First-principles data

| Compound | Symmetry | Functional | Result |
|---|---|---|---|
| RbAg2IrCl6 | R-3 | r²SCAN+rVV10 | mean atomic volume 28 Å3/atom |
| Al3Ag4 | C2/m, monoclinic | DFT (r2SCAN) | N_4d(E_F) of Ag in states/(eV·Ag atom) 0.053; N_3p(E_F) of Al in states/(eV·Al atom) 0.34 |
| BiSn3 | P4/mmm, tetragonal | r²SCAN+rVV10 | reflectance at a wavelength of 450 nm 92 %; reflectance at a wavelength of 550 nm 92 %; reflectance at a wavelength of 633 nm 92 %; reflectance at a wavelength of 650 nm 92 % |
| Ir2RhHf4 | R-3m, rhombohedral | DFT (r2SCAN) | Bader volume averaged over Hf sites 14.2 Å3; Bader volume averaged over Rh sites 19.6 Å3; Bader volume averaged over Ir sites 28.6 Å3 |
| Al2PtCo | Fm-3m, cubic | DFT (r2SCAN) | calculated band-gap energy 0.0 eV |
| Ac2PH2Br | P-3m1, trigonal | r²SCAN with spin–orbit coupling | spin-splitting energy ΔE (VB) 0.00 meV; linear-in-k valence-band spin-splitting parameter 0.00 eV Å; conduction band spin-splitting energy 0.00 meV; conduction-band spin-splitting coefficient α 0.00 eV Å |
| RhSeBr | C2/m | r²SCAN+rVV10 | Rh-site V_zz -2.40 ×10²¹ V/m²; asymmetry parameter η of the Rh EFG tensor 0.85; Se-site V_zz -10.1 ×10²¹ V/m²; asymmetry parameter η of the Se EFG tensor 0.68; Br-site V_zz 10.5 ×10²¹ V/m²; asymmetry parameter η of the Br EFG tensor 0.48 |
| CuZn11Mo12O48 | P1 | r²SCAN+U | average partial charge on copper by Bader partitioning 1.32 e; average partial charge on zinc by Bader partitioning 1.47 e; average partial charge on molybdenum by Bader partitioning 2.79 e; average partial charge on oxygen by Bader partitioning -1.06 e |